Simulation summary

We ran r2SCAN on amorphous hafnium zirconium magnesium oxide (Hf₀.₆₄Zr₀.₂₄Mg₀.₁₂O₁.₈₈) (remark: a learned potential made the glass) and found that its ε_s is 19.2. We ran r²SCAN+rVV10 on amorphous Se-Ge-Sb-In (25 at.% Ge, 20 at.% Sb and 16 at.% In, balance Se) (remark: a learned potential made the glass) and found that its ρ is 5.463 g/cm3, its Young's modulus E is 33.4 GPa, its mean coordination number is 3.26, its average bond distance is 2.657 angstrom and its ΔE_f is -0.183 eV/atom. We ran r²SCAN with HSE06's shift on amorphous Te-Ge-Si-Sb (39 at.% Ge, 11 at.% Si and 6 at.% Sb, balance Te) (remark: a learned potential made the glass) and found that its refractive index n at λ = 1550 nm is 4.410. We ran r2SCAN on amorphous W₃Si₂ (remark: a learned potential made the glass) and found that its ρ is 13.59 g/cm3, its mean coordination number is 12.1, its average bond distance is 2.766 angstrom and its ΔE_f is 0.116 eV/atom. When amorphous SiCaLaBON (21.9 at.% Si, 8.1 at.% Ca, 6.5 at.% La, 4.1 at.% B, 42.8 at.% O and 16.6 at.% N) is calculated with r²SCAN+rVV10 (remark: a learned potential made the glass), the average bond distance is 2.057 angstrom and the ΔE_f is -2.62 eV/atom. We ran r²SCAN+rVV10 on amorphous Zr-doped SiO₂ (14 cation % Zr) (remark: a learned potential made the glass) and found that its ρ is 2.528 g/cm3, its Young's modulus E is 63.6 GPa, its mean cation coordination number is 4.13, its average bond distance is 1.684 angstrom and its ΔE_f is -3.03 eV/atom. We ran r²SCAN+rVV10 on amorphous ITO (In:Sn = 77:23) (remark: a learned potential made the glass) and found that its ρ is 6.800 g/cm3, its Young's modulus E is 112 GPa, its mean cation coordination number is 5.69, its average bond distance is 2.134 angstrom and its ΔE_f is -1.78 eV/atom. When amorphous Te-Se-Si (26 at.% Se and 23 at.% Si, balance Te) is calculated with r2SCAN (remark: a learned potential made the glass), the ε_s is 11.8. When amorphous Si72Y28 oxynitride with 52% N is calculated with r²SCAN with HSE06's shift (remark: a learned potential made the glass), the computed Tauc bandgap E_g is 4.65 eV and the refractive index n at λ = 633 nm is 1.935. We ran r²SCAN+D3 on amorphous Ge22As19Si14S38.7Te6.3 (remark: a learned potential made the glass) and found that its formation energy E_f is -0.230 eV/atom. When amorphous Fe57B20Nb13Co10 is calculated with r2SCAN (remark: a learned potential made the glass), the ρ is 7.658 g/cm3, the mean coordination number is 12.1, the average bond distance is 2.522 angstrom and the ΔE_f is 0.00269 eV/atom. When amorphous Ge-Te-Se-Sn (29 at.% Te, 21 at.% Se and 13 at.% Sn, balance Ge) is calculated with r²SCAN+rVV10 (remark: a learned potential made the glass), the ρ is 5.418 g/cm3, the Young's modulus E is 30.1 GPa, the mean coordination number is 3.01, the average bond distance is 2.684 angstrom and the ΔE_f is -0.0763 eV/atom. We ran r²SCAN with HSE06's shift on amorphous ITZO (Sn:In:Zn = 50:36:14) (remark: a learned potential made the glass) and found that its refractive index n at λ = 633 nm is 2.109. We ran r2SCAN on amorphous Si81B19 oxynitride with 6% N (remark: a learned potential made the glass) and found that its ε_s is 3.94. We ran r²SCAN with HSE06's shift on amorphous LaAlON (27.7 at.% La, 17.7 at.% Al, 27.9 at.% O and 26.8 at.% N) (remark: a learned potential made the glass) and found that its computed Tauc bandgap E_g is 3.15 eV and its refractive index n at λ = 633 nm is 2.288. When amorphous Si77Y18B5 oxynitride with 43% N is calculated with r²SCAN with HSE06's shift (remark: a learned potential made the glass), the computed Tauc bandgap E_g is 4.90 eV and the refractive index n at λ = 633 nm is 1.801. We ran r²SCAN+rVV10 on amorphous Se-Ge-Sb-Ga (23 at.% Ge, 23 at.% Sb and 13 at.% Ga, balance Se) (remark: a learned potential made the glass) and found that its ρ is 5.128 g/cm3, its Young's modulus E is 33.2 GPa, its mean coordination number is 3.12, its average bond distance is 2.563 angstrom and its ΔE_f is -0.189 eV/atom. We ran r2SCAN on amorphous ZrAlHfLaON (24.7 at.% Zr, 6.6 at.% Al, 5.4 at.% Hf, 1.9 at.% La, 38 at.% O and 23.3 at.% N) (remark: a learned potential made the glass) and found that its ε_s is 23.1. We ran r²SCAN+rVV10 on amorphous Te-Se-As (21 at.% Se and 17 at.% As, balance Te) (remark: a learned potential made the glass) and found that its ρ is 5.309 g/cm3, its Young's modulus E is 17.8 GPa, its mean coordination number is 2.30, its average bond distance is 2.675 angstrom and its ΔE_f is 0.0887 eV/atom. When amorphous Zr67Ge5Te28 oxide is calculated with r²SCAN+rVV10 (remark: a learned potential made the glass), the ρ is 5.344 g/cm3, the Young's modulus E is 96.9 GPa, the mean cation coordination number is 5.59, the average bond distance is 2.081 angstrom and the ΔE_f is -2.83 eV/atom. When Ni-Co-B glass (25 at.% Co and 19 at.% B, balance Ni) is calculated with r2SCAN (remark: a learned potential made the glass), the ρ is 8.425 g/cm3, the mean coordination number is 12.0, the average bond distance is 2.394 angstrom and the ΔE_f is -0.00490 eV/atom. We ran r²SCAN+rVV10 on amorphous silicon niobium titanium oxide (Si₀.₅Nb₀.₃₄Ti₀.₁₆O₂.₁₇) (remark: a learned potential made the glass) and found that its ρ is 3.133 g/cm3, its Young's modulus E is 66.2 GPa, its mean cation coordination number is 4.57, its average bond distance is 1.781 angstrom and its ΔE_f is -2.94 eV/atom. When Fe-B-Y glass (18 at.% B and 17 at.% Y, balance Fe) is calculated with r2SCAN (remark: a learned potential made the glass), the ρ is 6.377 g/cm3, the mean coordination number is 11.5, the average bond distance is 2.643 angstrom and the ΔE_f is 0.0416 eV/atom. We ran r2SCAN on amorphous indium gallium tungsten oxide (In₀.₅₆Ga₀.₂₉W₀.₁₅O₁.₇₂₅) (remark: a learned potential made the glass) and found that its ε_s is 14.9.